Q: What does r2SCAN meta-GGA give for Ge on Zr's site next to Mg on Zr's site in monoclinic ZrO2 [P21/c] (charge -2)?
A: The O Bader charge (one atom, 0.8 Å from the defect center) is -1.35 e, the O Bader charge (one atom, 2.2 Å from the defect center) is -1.30 e, the O QTAIM charge (single atom, 2.4 Å from the defect centre, lower-valued of 2 site types there) is -1.39 e, the Bader charge of one O atom 2.4 Å from the defect center (higher value of the 2 types at that distance) is -1.31 e, the Zr Bader charge (one atom, 2.8 Å from the defect center) is 2.66 e and the average net Bader charge of 4 oxygen atoms at a distance of 3.0 Å from the defect centre is -1.34 e.

Q: What does r2SCAN meta-GGA give for S on O's site next to Sc on Hf's site in monoclinic HfO2 [P21/c] (charge +3, on the O site with 3 Hf at 2.04 to 2.14 Å)?
A: The O Bader charge (one atom, 1.9 Å from the defect center) is -1.26 e, the O Bader charge (one atom, 2.3 Å from the defect center) is -1.30 e, the O Bader charge (one atom, 2.4 Å from the defect center) is -1.34 e, the O Bader charge (one atom, 2.7 Å from the defect center) is -1.24 e, the O Bader charge (one atom, 2.8 Å from the defect center) is -1.26 e and the average net Bader charge of 2 oxygen atoms at a distance of 2.9 Å from the defect centre is -1.34 e.

Q: What does r2SCAN on r2SCAN+rVV10 geometries give for an O atom (in a molecule with no bond to the surface; bonded to C and Sb; accepting an H bond from O; one of 3 alike) of intact adsorbed Sb(OEt)3 on α-cristobalite SiO<sub>2</sub>(101) slab with single (Q3) silanols at a coverage of 4.9 nm⁻² (adsorption density 0.61 nm⁻²)?
A: The Bader charge on O in the ground state is -1.18 e and the initial-state O 1s CLS range over like atoms (max − min) is 0.36 eV.

Q: What does r2SCAN on r2SCAN+rVV10 geometries give for a surface O atom (bonded to H and 3 La; donating an H bond to F; 0.2 Å below the adsorbate-free surface's top heavy atom) beside reacted ClF3 (split into ClF2 (on La) and F (on La)) on hydroxylated hexagonal La2O3(0001), with 10.0 OH per nm² (coverage 0.83 per nm²) (remark: one of several forms of this termination; the surface is metastable, as it has a lower form; other products may be lower)?
A: The Bader charge on O in the ground state is -1.36 e.

Q: What does r2SCAN on r2SCAN+rVV10 geometries give for a surface O atom (bonded to 2 Al, and to Al of the adsorbate; accepting an H bond from O; level with the adsorbate-free surface's top heavy atom) beside the adsorbed product of the step O-AlMe2* + H2O2 → O-AlMe(OMe)* + H2O (earlier: AlMe3 monomer binds at O-H and loses Me as CH4) on hydroxyl-terminated α-Al<sub>2</sub>O<sub>3</sub>(0001) at a bridging OH coverage of 15.3 nm⁻² (adsorption density 0.73 nm⁻²) (remark: the product may have lower forms)?
A: The Bader charge on O in the ground state is -1.65 e and the atoms-in-molecules (AIM) charge on O with the core vacancy present and its charge counted is -0.93 e.